compound, symmetry, theory, result
monoclinic HfTa3N4, C2/m, r2SCAN meta-GGA, crystal density 14.59 g cm⁻³; mean nearest-neighbour distance 2.237 Å; lattice parameter a 12.79 Å; b lattice parameter 2.948 Å; unit-cell parameter c 5.121 Å; lattice parameter β (conventional cell) 113.6 degrees
hexagonal La2PdNiBi2, P-6m2, DFT (PBEsol), crystal density 9.557 g cm⁻³; mean nearest-neighbour distance 2.890 Å; lattice parameter a 4.616 Å; unit-cell parameter c 8.105 Å; mean distance between the bismuth site and the 3 closest atoms 2.665 Å
cubic TiFeCoGa, F-43m, DFT (PBEsol), crystal density 8.204 g cm⁻³; mean nearest-neighbour distance 2.481 Å; lattice parameter a 5.730 Å; mean distance between the gallium site and the 8 closest atoms 2.481 Å
trigonal GeW4Se10, P-3m1, r²SCAN+rVV10, crystal density 8.335 g cm⁻³; mean nearest-neighbour distance 2.544 Å; lattice parameter a 3.410 Å; unit-cell parameter c 31.61 Å; mean distance between the germanium site and the 6 closest atoms 2.496 Å